When the Rh_Ni substitutional defect in the first atomic layer of the Ni-terminated δ-Ni$_{2}$Si(100) surface (b < a < c setting) is calculated with rev-vdW-DF2 (remark: this method missed its lab check on pure metals; run without spin, though it may be magnetic), the segregation energy (from the like site 4.4 Å deep, negative if this site is favored) is 0.17 eV.

When a C atom (bonded to 3 H and C; 2.1 Å above the adsorbate-free surface's top heavy atom; one of 2 alike) of intact adsorbed SiH3(NiPr2) on bare monoclinic HfO2(-111) (coverage 0.76 per nm²) is calculated with r2SCAN+rVV10 (remark: at best metastable, as a reacted form is lower), the shortest bond length C-H is 1.09 Å, the longest bond length C-H is 1.10 Å and the bond length C-C is 1.53 Å.

We ran RPBE at r2SCAN's lattice on a Si vacancy paired with S on the C site in 4H-SiC (4H polytype, charge -1, C1 but nearly Cs symmetry, atom: the defect's S, with 3 Si as neighbours) and found that its single-atom (Einstein) wavenumber (stiffest axis, with all other atoms held) is 387 cm-1.

When the reaction O(surface) + F2(g) → 2 F(surface) + 1/2 O2(g) on hexagonal La$_{2}$O$_{3}$(0001), originally bare, after O-to-F substitution of 0.8 O per nm² at 2 F per replaced O (periodic surface cell, 1.20 nm² in area) is calculated with rev-vdW-DF2//r2SCAN+rVV10 (remark: not checked against measurements), the mean reaction energy (from zero up to this coverage) is -5.19 eV.

When the surface step CH$_{3}$C(CH)(O)O* + O* → CH$_{3}$C(C)(O)O* + OH* on the (100) face of iridium is calculated with RPBE//rev-vdW-DF2 (remark: not checked against measurements), the reaction energy (each species adsorbed separately) is -0.04 eV.

When a C atom (bonded to 3 H and Si; one of 3 alike) of intact adsorbed SiMe3(NMe2) on am-Ta$_{2}$O$_{5}$ with a surface OH concentration of 4.7 per nm² (surface coverage 0.79 nm⁻²) is calculated with PBEsol ΔSCF on r2SCAN+rVV10 geometries (remark: its lab check passed, but had no case like this; one small patch, and a learned potential made the glass; the surface is metastable, as it has a lower form; at best metastable, as a reacted form is lower), the core-level C 1s binding energy (from the vacuum level of the adsorbate-free surface, calibrated to one measured line) is 288.74 eV.

We ran PBEsol ΔSCF on r2SCAN+rVV10 geometries on an F atom (bonded to 3 Ta of the surface; one of 5 alike) of reacted SF6 (split into FS (on Ta) and 5 × F (on Ta)) on bare Ta(110) (coverage 0.81 per nm²) (remark: not checked against measurements; other products may be lower) and found that its core-level F 1s binding-energy shift (relative to F bonded to S in gaseous SF6, after adding the adsorbate-free surface's work function) is -4.36 eV.

When antipolar Pbca HfO$_{2}$ co-doped with 3.12% Sc on the cation sublattice and 1.56% H on the anion sublattice (stress-free, Hf$_{31}$ScO$_{63}$H SQS supercell, one configuration) is calculated with GGA-PBEsol (remark: not checked against measurements), the shortest edge of the pseudocubic cell is 4.990 Å, the middle edge of the pseudocubic cell is 5.047 Å and the longest edge of the pseudocubic cell is 5.213 Å.